K2Fe3CuAs4 (C222)
functional: r2SCAN+rVV10
net moment: 0.00 μB per atom

Mg2 Se4 Si1 (I-4)
functional: HSEsol
net moment: 0.00 μB per atom

Fe1 Li1 N2 Na1 Sr1 (P-4n2)
functional: DFT-r2SCAN
net moment: 0.00 μB per atom

Mn2 O6 U1 (C2/m)
functional: r2SCAN+U
net moment: 0.00 μB per atom

α-cadmium orthotellurate
functional: r2SCAN+rVV10
net moment: 0.00 μB per atom

YPt5Al2 (I4/mmm)
functional: DFT-r2SCAN
net moment: 0.00 μB per atom

Fe1 Na2 O3 (P-3m1)
functional: r2SCAN+U
net moment: 0.97 μB per atom

F6 Mg1 Rb2 Tl1 (Fm-3m)
functional: r2SCAN+U
net moment: 0.00 μB per atom